{"compound": "Au₄InSnSb₂", "space_group": "I4/mmm", "method": "MACE-MPA-0 (machine-learned potential)", "bulk modulus B [GPa]": 64}
{"compound": "Ir4Sb3AsTe4", "space_group": "P1", "method": "MACE-MPA-0 (machine-learned potential)", "aggregate shear-wave velocity VS [km s⁻¹]": 2.623, "elastic Debye temperature θD [K]": 309.0}
{"compound": "Zr₃Fe₂Cu", "space_group": "P4/mmm", "method": "MS2", "near-Fermi-level density of states (DOS, window half-width ≈ 0.4 eV) [states/eV per atom]": 0.606}
{"compound": "KNa₄I₅", "space_group": "Immm", "system": "Cs_K defect, 1/5 substitution", "method": "DFT-LDA", "remark": "doubtful: it includes the strain energy of another functional's geometry", "substitutional energy [eV]": 0.3}
{"compound": "ThAsS", "space_group": "P4/nmm", "method": "r2SCAN+D4", "near-Fermi-level density of states (DOS, window half-width ≈ 0.2 eV) [states/eV per atom]": 0.318}
{"compound": "(110)-oriented Cs₂NaTiF₆ surface", "space_group": "Fm3̄m", "system": "9.3-Å-thick slab", "method": "DFT-LDA", "net magnetic moment μ [μB/atom]": 0.1}
{"compound": "LaY₄Se₅", "space_group": "R3̄m", "system": "Hᵢ⁰ defect, 30-atom host supercell", "method": "HSE06 hybrid DFT", "near-Fermi-level density of states (DOS, window half-width ≈ 0.4 eV) [states/eV per atom]": 0.402}
{"compound": "Hf₆VC₇", "space_group": "C2/m", "method": "DFT (PBEsol)", "near-Fermi-level density of states (DOS, window half-width ≈ 0.4 eV) [states/eV per atom]": 0.239}
{"compound": "Na₂LaSbS₄", "space_group": "P2/m", "method": "DFT-LDA", "volume per atom [Å^3/atom]": 23}
{"compound": "Cu3Sn", "space_group": "Pm-3m", "lab value": "Cu3Sn (phase not stated): formation enthalpy = -8 kcal/mol", "method": "DFT-LDA", "remark": "doubtful: it includes the strain energy of another functional's geometry", "formation energy per atom [eV/atom]": 0.0}
{"compound": "1T-TiS₂", "system": "Lu_Ti defect, 1/9 substitution", "method": "MS1", "remark": "doubtful: it includes the strain energy of another functional's geometry", "substitutional energy [eV]": 0.1}
{"compound": "(111)-oriented RhIn₂ surface", "space_group": "Fm3̄m", "system": "14.5-Å-thick slab", "method": "r2SCAN+SOC", "remark": "doubtful", "near-Fermi-level density of states (DOS, window half-width ≈ 0.2 eV) [states/eV per atom]": 0.574}
{"compound": "Sc₆HfZrO₁₂", "space_group": "Pm", "method": "r2SCAN meta-GGA", "near-Fermi-level density of states (DOS, window half-width ≈ 0.4 eV) [states/eV per atom]": 0.123, "VRH shear modulus G [GPa]": 95.04, "Young's modulus (Voigt–Reuss–Hill average) [GPa]": 246.5, "mixing energy relative to Sc₃ZrO₆ and Sc₃HfO₆ in the P21/m structure [meV/atom]": 0.126, "ν_VRH": 0.297, "vL (polycrystal) [km s⁻¹]": 7.727}
{"compound": "orthorhombic LaGaO₃", "space_group": "Pnma", "system": "Ba_La defect, 1/8 substitution", "method": "RS-DDH", "net magnetic moment of the simulation cell (spin only) [μB]": 1}
{"compound": "RhCu4Al5", "system": "(110) film, about 9 Å thick ({310} on the underlying cubic axes), with Ag for the outermost Cu", "method": "AM05", "electron work function [eV]": 3.9}
{"compound": "Hf₂Zr₂S₅Te₃", "space_group": "Pm", "system": "nanosheet, layer count 3", "method": "r2SCAN+D3(BJ)", "near-Fermi-level density of states (DOS, window half-width ≈ 0.2 eV) [states/eV per atom]": 0.109}
{"compound": "(010)-oriented InAl₄P₂As₃ surface", "space_group": "Cm", "system": "4.0-Å-thick slab", "method": "HSE06 hybrid DFT", "electron affinity (EA) [eV]": 3.5}
{"compound": "(100)-oriented In₂GaPSb₂ surface", "space_group": "I4̄m2", "system": "6.6-Å-thick slab", "method": "mBEEF", "ionisation energy [eV]": 4.9}
{"compound": "InAl5As4Sb2", "space_group": "P3m1", "method": "r2SCAN meta-GGA", "unit-cell parameter a [Å]": 4.160, "c [Å]": 20.68}
{"compound": "(100)-oriented CeCoSb₂ surface", "space_group": "P4/nmm", "system": "8.6-Å-thick slab", "method": "DFT (PBEsol)", "E_surf [J/m^2]": 1.0}
{"compound": "Rb₂PdHg₂Cl₈", "space_group": "C2/m", "system": "Se_Cl defect (1-fold site), 1/16 substitution", "method": "r2SCAN meta-GGA", "substitutional energy [eV]": 1.7}
{"compound": "(112̄0)-oriented ZrTa₂NbN₄ surface", "space_group": "P6̄m2", "system": "4.5-Å-thick slab", "method": "SevenNet-l3i5 (machine-learned potential)", "E_surf [J/m^2]": 1.9}
{"compound": "MgIrZn₂O₆", "space_group": "R3", "system": "Hᵢ⁰ defect, 40-atom host supercell", "method": "r2SCAN meta-GGA", "maximum change in position of a host atom [Å]": 1.010}
{"compound": "wurtzite MgSe", "space_group": "P63mc", "system": "Te substituting for Se, 1 in 18", "method": "DFT (PBEsol)", "substitutional energy [eV]": 0.9}
{"compound": "Hf₂Ti₂Al₃", "space_group": "Cmmm", "system": "Al_Hf⁰ defect, 28-atom host supercell", "method": "DFT (PBEsol)", "near-Fermi-level density of states (DOS, window half-width ≈ 0.4 eV) [states/eV per atom]": 0.641}
{"compound": "(100)-oriented Ca₂ZnNAs surface", "space_group": "P2₁/m", "system": "6.3-Å-thick slab", "method": "SOGGA", "electron affinity (EA) [eV]": 2.0}
{"compound": "Ti₄Mn₄Co₄SnGe₃", "space_group": "P4̄3m", "method": "DFT (PBEsol)", "bulk modulus B [GPa]": 216}
{"compound": "Hg2ZnSTe2", "space_group": "I-4m2", "system": "Cl substituting for S, 1 in 5", "method": "HSE06 hybrid DFT", "remark": "doubtful", "substitutional energy [eV]": 0.1}
{"compound": "NbMoSn2S8", "space_group": "Pmm2", "method": "MS0", "near-Fermi-level density of states (DOS, window half-width ≈ 0.4 eV) [states/eV per atom]": 0.368}
{"compound": "(110)-oriented Co₅Pt₄ surface", "space_group": "I4/mmm", "system": "11.1-Å-thick slab", "method": "r2SCAN meta-GGA", "mean NN distance [Å]": 2.492, "separation of the film's two opposite outermost atomic planes [Å]": 9.164, "shortest interatomic distance [Å]": 2.427}
{"compound": "ScZnCrO₄", "space_group": "Imma", "system": "F_O defect (next to 2 Cr, 1 Sc and 1 Zn), 1/16 substitution", "method": "PBEsol+SOC", "remark": "doubtful", "net magnetic moment of the simulation cell (spin only) [μB]": 0.012, "highest spin magnetic moment among all atomic sites [μB]": 2.900, "maximum magnitude of the site-projected orbital moment [μB]": 0.032}
{"compound": "RuNiCu₉Al", "space_group": "P3m1", "system": "V_Cu⁰ defect (next to 3 Al, 10 Cu and 1 Ru), 36-atom host supercell", "method": "r2SCAN meta-GGA", "average outward displacement of the defect's nearest neighbors [Å]": -0.056, "maximum change in position of a host atom [Å]": 0.276}